First-principles data

## Zn2NF (No. 33)
an optimally tuned hybrid (PBE-based) results
tuned short-range Hartree–Fock exchange fraction: 23.7 %
spread of the Wannier function used for tuning: 3.51 Å²

## anti-CdCl2-type Cs2O (R-3m)
an optimally tuned hybrid (PBE-based) results
tuned short-range Hartree–Fock exchange fraction: 14.7 %
spread of the Wannier function used for tuning: 2.45 Å²

## CuGaI4 (I-4)
an optimally tuned hybrid (PBE-based) results
tuned short-range Hartree–Fock exchange fraction: 42.7 %
spread of the Wannier function used for tuning: 2.33 Å²

## La2O2Te (No. 139)
an optimally tuned hybrid (PBE-based) results
tuned short-range Hartree–Fock exchange fraction: 31.9 %
spread of the Wannier function used for tuning: 3.46 Å²

## KLaTe2 (No. 166)
an optimally tuned hybrid (PBE-based) results
tuned short-range Hartree–Fock exchange fraction: 37.4 %
spread of the Wannier function used for tuning: 3.31 Å²

## Y2CF2 (No. 164)
an optimally tuned hybrid (PBE-based) results
tuned short-range Hartree–Fock exchange fraction: 15.0 %
spread of the Wannier function used for tuning: 3.22 Å²

## TlOCl (No. 166)
an optimally tuned hybrid (PBE-based) results
tuned short-range Hartree–Fock exchange fraction: 30.3 %
spread of the Wannier function used for tuning: 1.81 Å²